Simulation summary

[r2SCAN+rVV10] (101)-oriented alpha-cristobalite SiO2 with 4.9 Q3 Si-OH surface sites per nm², band of the Si-C stretch of CH3 bonded to Si (mixed with the skeletal bend at Si bonded to C, two N and O; one mode per cell) at the reacting site after the step O-H* + SiMe2(NMe2)2 → O-SiMe(NMe2)2* + CH4, 1.6 nm² per periodic cell (remark: such values missed their lab check in r2SCAN+rVV10; the product may have lower forms): harmonic vibrational frequency = 769 cm^-1
[r2SCAN+rVV10] bare silicon (001) surface with a 2×1 reconstruction, band of the scissor of NH2 bonded to Si (one mode per cell) at the reacting site after the step NH3(g) → NH2* + H* (at the two atoms of one dimer (bare Si and bare Si)), 2.4 nm² per periodic cell (remark: the product may have lower forms): harmonic vibrational frequency = 1554 cm^-1, vibrational wavenumber in the harmonic approximation with hydrogen exchanged for deuterium = 1162 cm^-1
[r2SCAN+rVV10] bare germanium (001) surface with a 2×1 reconstruction, band of the wag of SiH2 bonded to Ge and Si (mixed with the twist of SiH2 bonded to Ge and Si; one mode per cell) at the reacting site after the step Si2H6(g) → Si2H5* + H* (at neighbouring atoms of two dimers in one row (bare Ge and bare Ge)), 2.6 nm² per periodic cell (remark: the product may have lower forms): harmonic vibrational frequency = 667 cm^-1, vibrational wavenumber in the harmonic approximation with hydrogen exchanged for deuterium = 512 cm^-1
[r2SCAN+rVV10] hydroxylated monoclinic HfO2(-111) slab carrying 2.3 bridging and 2.3 terminal OH groups per square nanometer, band of the antisymmetric Hf-O stretch of O bonded to two Hf (mixed with the antisymmetric Hf-O stretch of O bonded to three Hf; one mode per cell) at the reacting site after the step (O)2HfCl2* + H2O → (O)2HfCl(OH)* + HCl (earlier: HfCl4 binds at O-H and loses Cl as HCl, then the grafted group loses Cl as HCl to another O-H), 1.3 nm² per periodic cell (remark: such values missed their lab check in r2SCAN+rVV10; the product may have lower forms): harmonic vibrational frequency = 727 cm^-1, vibrational wavenumber in the harmonic approximation with hydrogen exchanged for deuterium = 728 cm^-1